Computed values

We ran rVV10 on C4H7N3Se2 (space group P21/c) and found that its min. optical phonon freq. at Γ (imag. as negative) is 17.09 cm⁻¹.
When C₂H₃P (space group Cmc2₁, #36) is calculated with vdW-DF-C09, the min. optical phonon freq. at Γ (imag. as negative) is 85.64 cm⁻¹.
We ran MACE-MPA-0 (machine-learned potential) on TiMo₅Ir₂ (space group P-4m2, #115) and found that its min. optical phonon freq. at Γ (imag. as negative) is 32.10 cm⁻¹.
We ran MACE-MPA-0 (machine-learned potential) on ZrPdGe₂ (space group P4/nmm, #129) and found that its min. optical phonon freq. at Γ (imag. as negative) is 84.71 cm⁻¹.
When Sc₂O₃ (scandium oxide) (space group C2/m, #12) is calculated with PBEsol, the min. optical phonon freq. at Γ (imag. as negative) is 100.4 cm⁻¹, the mean high-frequency relative permittivity is 4.692 and the n_avg (long-wavelength limit, mean over directions) is 2.166. Experimentally, Sc2O3 (Ia-3) has an electronic permittivity of 4 (square of refractive index) and a refractive index of 1.994 (at 589 nm).
We ran r2SCAN on Ag5Ge (space group R32) and found that its min. optical phonon freq. at Γ (imag. as negative) is 52.50 cm⁻¹.
We ran MACE-MPA-0 (machine-learned potential) on Ca₂YSe₃ (space group P-3m1, #164) and found that its min. optical phonon freq. at Γ (imag. as negative) is 85.18 cm⁻¹.
We ran rigid-ion Morse (force field) on Ca2Ti2SnO8 (space group C2/m) and found that its min. optical phonon freq. at Γ (imag. as negative) is 117.6 cm⁻¹.
When VNb₃Mo₃Al (space group R3, #146) is calculated with MACE-MPA-0 (machine-learned potential), the min. optical phonon freq. at Γ (imag. as negative) is 117.8 cm⁻¹.
We ran PBEsol on Ba₂Pd₂Ag (space group C2/c, #15) and found that its min. optical phonon freq. at Γ (imag. as negative) is 51.21 cm⁻¹.
We ran PET-OMat-S (machine-learned potential) on NbCo₄Ag₅ (space group P4/mmm, #123) and found that its min. optical phonon freq. at Γ (imag. as negative) is 42.31 cm⁻¹.
When MgMnSi (space group P4/nmm, #129) is calculated with PET-OMat-S (machine-learned potential), the min. optical phonon freq. at Γ (imag. as negative) is 177.9 cm⁻¹.
We ran PBEsol on CdS (cadmium sulfide) (space group P6₃mc, #186) (initial structure: P63mc) and found that its min. optical phonon freq. at Γ (imag. as negative) is 36.66 cm⁻¹.
When Mo₂Fe₃Co (space group P6₃/mmc, #194) is calculated with MACE-MPA-0 (machine-learned potential), the min. optical phonon freq. at Γ (imag. as negative) is 92.18 cm⁻¹.
We ran PET-OMAD-S (machine-learned potential) on NaLiNb₂S₄ (space group P-3m1, #164) and found that its min. optical phonon freq. at Γ (imag. as negative) is 54.86 cm⁻¹.
When gray arsenic (space group R-3m, #166) (-2% axial strain in the [1-100] direction) is calculated with r2SCAN+D3(BJ), the min. optical phonon freq. at Γ (imag. as negative) is 189.5 cm⁻¹.
When CuZr (space group Pm-3m) (+3% uniaxial strain along [111]) is calculated with PBEsol, the min. optical phonon freq. at Γ (imag. as negative) is 140.5 cm⁻¹.
We ran PBEsol on Hf₂TaSi₂Ge (space group Cmmm, #65) and found that its min. optical phonon freq. at Γ (imag. as negative) is 27.72 cm⁻¹.
We ran r2SCAN on GeSi₇ (space group P-4m2, #115) and found that its min. optical phonon freq. at Γ (imag. as negative) is 105.2 cm⁻¹.
We ran BEEF-vdW on carbon dioxide-III (external pressure of 2 GPa) and found that its min. optical phonon freq. at Γ (imag. as negative) is 61.55 cm⁻¹.
When Al₄MnPd₅ (space group P4/mmm, #123) is calculated with SevenNet-l3i5 (machine-learned potential) (remark: not the ground state; doubtful: it relaxed to a cell whose proportions differ from the given one's by over 8%), the min. optical phonon freq. at Γ (imag. as negative) is 40.05 cm⁻¹.
When GaAlNSb (space group Pmc2₁, #26) is calculated with PBEsol, the min. optical phonon freq. at Γ (imag. as negative) is 43.90 cm⁻¹.
We ran HSE06 on TiPdS2 (space group P-6m2) and found that its min. optical phonon freq. at Γ (imag. as negative) is 90.81 cm⁻¹.
We ran PBEsol on NiAu₄ (space group I4/mmm, #139) and found that its min. optical phonon freq. at Γ (imag. as negative) is 59.81 cm⁻¹.
We ran N12 on ZnSc₂GeN₄ (space group I-42m, #121) and found that its min. optical phonon freq. at Γ (imag. as negative) is 168.2 cm⁻¹.
We ran PET-OMAD-S (machine-learned potential) on RbAgHgSe₂ (space group I-4m2, #119) and found that its min. optical phonon freq. at Γ (imag. as negative) is 36.48 cm⁻¹.
We ran LDA on Sc₂Pt₆B (space group Fm-3m, #225) and found that its min. optical phonon freq. at Γ (imag. as negative) is 77.98 cm⁻¹.
When Ca3Cu2Be2P4 (space group P-3m1) is calculated with PBEsol, the min. optical phonon freq. at Γ (imag. as negative) is 70.88 cm⁻¹.
When GdRhP (space group I4₁md, #109) is calculated with PET-OMat-S (machine-learned potential), the min. optical phonon freq. at Γ (imag. as negative) is 79.73 cm⁻¹.
We ran PET-OMat-S (machine-learned potential) on Au₂Sb₃ (space group P6₃/mmc, #194) and found that its min. optical phonon freq. at Γ (imag. as negative) is 14.56 cm⁻¹.
We ran r2SCAN on ZrCo5 (space group P6/mmm) and found that its min. optical phonon freq. at Γ (imag. as negative) is -165.7 cm⁻¹.
We ran PBEsol on NiCo2 (space group Fd-3m) and found that its min. optical phonon freq. at Γ (imag. as negative) is 41.33 cm⁻¹.